clean W(110) surface after addition of 4.7 O/nm², recoil ejection of W from the surface, W launched straight out along the surface normal, E_recoil = 12.58 eV, 10×W-W + 2×W-O bonds, 1.15 Å under the highest atom, A = 0.85 nm², T = 0 K, one run by r2SCAN molecular dynamics → kinetic energy of W along the surface normal at t = 15.43 fs 10.74 eV, kinetic energy of W along the surface normal at t = 32.27 fs 8.73 eV, kinetic energy of W along the surface normal at t = 47.24 fs 7.55 eV, kinetic energy of W along the surface normal at t = 68.24 fs 5.64 eV, kinetic energy of W along the surface normal at t = 89.24 fs 4.18 eV, kinetic energy of W along the surface normal at t = 116.24 fs 2.38 eV